Computed values

According to DFT-r2SCAN, Bi substituting for Se (site 2 of 2) in RbSe [P31m] (1 in 18) has a substitution energy of 2.0 eV.
At the MACE-MPA-0 (machine-learned potential) level, GaAl2P2Sb [Cm, no. 8] shows a ΔH_f of -0.4 eV per atom.
At the PBEsol+DMFT level, Mn substituting for Co (next to 6 Co and 6 Cu) in Co4NiCu3 [R-3m] (1 in 16) shows a maximum long-time d-shell magnetic moment in the paramagnetic phase of 3.391 μ_B and a max. d-shell μ_inst of 3.581 μ_B.
According to TM, a Te dopant on a Sb site (Te_Sb) in B4PAsSb2 [I-42m, no. 121] (substituted fraction x = 1/8) has a computed largest energy gap near the Fermi level of 0.573 eV and a computed HOMO-LUMO gap of 0.000 eV.
According to B1WC, MgGa2SnAs4 [I-42m, no. 121] has a computed largest energy gap near the Fermi level of 1.076 eV and a computed HOMO-LUMO gap of 1.076 eV.
At the DFT-HSE06 level, a Mg2CuAl(110) slab [P4mm, no. 99] (6.4 Å thin film) (remark: doubtful: it includes the strain energy of another functional's geometry) shows a γ_surf of 0.9 J m⁻².
At the r2SCAN+SOC level, a Rh3Pt(0001) slab [P6_3/mmc, no. 194] (6.6 Å thin film) shows an E_vac − E_F of 5.4 eV.
According to DFT-r2SCAN, a CoCuSn4(11-20) slab [R-3m, no. 166] (6.6 Å thin film) has a density of states within about 0.2 eV of the Fermi energy of 0.719 states/eV per atom.
According to DFT-HSE06, a MgPb2S3(11-20) slab [P-3m1, no. 164] (12.0 Å thin film) (remark: doubtful: the cells may differ in a second way, such as a distortion that only some of them made, so their differences needn't come from the stated change) has a γ_surf of 0.3 J m⁻².
According to r2SCAN+rVV10+SOC, a Zr4Sn2CN(11-20) slab [P-3m1, no. 164] (8.3 Å thin film) has an E_vac − E_F of 3.5 eV.
According to DFT-r2SCAN, Al substituting for Ga in Sc4Rh2PtGa [R-3m] (1 in 4) has a density of states within about 0.4 eV of the Fermi energy of 0.518 states/eV per atom.
At the r2SCAN+SOC level, TaMoN2 [P-6m2, no. 187] shows an atomic volume of 10 Å³/atom.
At the HSE12 level, a sheet of RhPoBr [C2/m, no. 12] (3 monolayers) shows a valence band maximum below the vacuum level of 5.7 eV.
According to DFT-r2SCAN, the (11-20) surface of RbMgIrCl6 [P312] (12.5 Å film) has a γ_surf of 0.4 J m⁻².
At the r2SCAN+D3(BJ)-ATM level, a N dopant on a S site (N_S) (site 1 of 6) in Hg2Zn5S6Se [Cm, no. 8] (with 16.7% nitrogen) (remark: doubtful) shows a net μ_spin per cell of 0.415 μ_B and a largest atomic spin magnetic moment of 0.124 μ_B.
At the r2SCAN+SOC level, a BaBi5(100) slab [Immm, no. 71] (7.6 Å thin film) (remark: doubtful: the cell's symmetry or starting geometry may have kept it from a lower structure) shows an E_vac − E_F of 3.6 eV.